DD-PBE0 on HSE06 geometries gives the point defect F_O in theta-Al2O3 (charge 0, spin 1/2, on the O site with 3 Al at a mean 1.79 Å, about Cs symmetry, nucleus: Al with 6 O at 1.87 to 2.00 Å, 3.35 Å from the atom with the most spin, mean of 2 alike) (remark: this charge is never the stable one; the isotropic part lacks core polarization) an isotropic ²⁷Al hyperfine coupling a of 16.4 MHz and an axial ²⁷Al hyperfine coupling b (A∥ = a + 2b) of 1.05 MHz.
DD-PBE0 on HSE06 geometries predicts that the point defect P_N in AlN (charge +3, spin 1/2, about C1 symmetry, nucleus: Al with 3 N at 1.83 to 1.85 Å and 1 P at 2.51 Å, 2.51 Å from the atom with the most spin) (remark: a lower, rearranged state exists; the isotropic part lacks core polarization) has an isotropic ²⁷Al hyperfine coupling a of -3.69 MHz and an axial ²⁷Al hyperfine coupling b (A∥ = a + 2b) of 7.35 MHz.